DFT results

## rhombohedral BaTiO3 (R3m), -2% uniaxial strain along [0001]
PBE results
E(ε) − E(0): 3.718 meV/atom
applied uniaxial stress (σ > 0 for tension): -4.246 GPa

## orthorhombic Sr4ZrTi3O12 (Pmmm), -0.5% biaxial strain in the (010) plane
PET-MAD-S 1.6 (machine-learned potential) results
E(ε) − E(0): 0.637 meV/atom
mean in-plane normal stress in the tension-positive convention: -1.714 GPa

## orthorhombic HfZr2TiN4 (Pmm2), +1% biaxial strain in the (001) plane
PET-MAD-S 1.6 (machine-learned potential) results
E(ε) − E(0): 3.943 meV/atom
mean in-plane normal stress in the tension-positive convention: 5.512 GPa

## tetragonal Mg2ZnO3 (I4/mmm), -0.8% uniaxial strain along [100]
LDA results
E(ε) − E(0): 0.577 meV/atom
applied uniaxial stress (σ > 0 for tension): -2.497 GPa

## monoclinic TiTaWVC2 (Pm), +0.75% uniaxial strain along [100]
MACE-MPA-0 (machine-learned potential) results
E(ε) − E(0): 0.627 meV/atom
applied uniaxial stress (σ > 0 for tension): 2.127 GPa

## monoclinic SiGe2N4 (P21/m), +1.5% biaxial strain in the (001) plane, other dimensions held
PBEsol results
E(ε) − E(0): 7.182 meV/atom
mean in-plane normal stress in the tension-positive convention: 6.962 GPa

## tetragonal Pb3STe2 (I4/mmm), -2.4% uniaxial strain along [001]
PBEsol results
E(ε) − E(0): 7.976 meV/atom
applied uniaxial stress (σ > 0 for tension): -3.586 GPa

## GaAlN2 (P4/mmm), -0.8% biaxial strain in the (001) plane
SevenNet-0 (machine-learned potential) results
E(ε) − E(0): 0.848 meV/atom
mean in-plane normal stress in the tension-positive convention: -1.864 GPa

## HgZnSeTe (R3m), -2% biaxial strain in the (10-10) plane
PBEsol results
E(ε) − E(0): 5.278 meV/atom
mean in-plane normal stress in the tension-positive convention: -1.457 GPa

## CoNiAl2 (P4/mmm), +4.5% shear strain between [100] and [001]
SevenNet-l3i5 (machine-learned potential) results
E(ε) − E(0): 6.506 meV/atom
τ: 3.923 GPa

## Ba2InNbO6 (P4/mmm), -1% biaxial strain in the (001) plane
SevenNet-l3i5 (machine-learned potential) results
E(ε) − E(0): 2.720 meV/atom
mean in-plane normal stress in the tension-positive convention: -2.947 GPa

## TiTaAl6 (Cmmm), -3% biaxial strain in the (001) plane
PET-MAD-S 1.6 (machine-learned potential) results
E(ε) − E(0): 27.40 meV/atom
mean in-plane normal stress in the tension-positive convention: -10.20 GPa

## FeAl2O4 (Fd-3m), -2% uniaxial strain along [110]
MACE-MPA-0 (machine-learned potential) results
E(ε) − E(0): 2.525 meV/atom
applied uniaxial stress (σ > 0 for tension): -4.090 GPa

## tetragonal GeSi11 (P-4m2), +3.6% biaxial strain in the (001) plane
Tersoff (force field) results
E(ε) − E(0): 22.00 meV/atom
mean in-plane normal stress in the tension-positive convention: 4.716 GPa

## YScTa2O8 (P2), +1.5% uniaxial strain along [100], other dimensions held
MACE-MPA-0 (machine-learned potential) results
E(ε) − E(0): 2.261 meV/atom
applied uniaxial stress (σ > 0 for tension): 3.820 GPa

## orthorhombic KRb3Ni2O4 (Amm2), +2.4% biaxial strain in the (001) plane
HSE06 results
remark: doubtful: it includes the strain energy of another functional's geometry
E(ε) − E(0): 6.312 meV/atom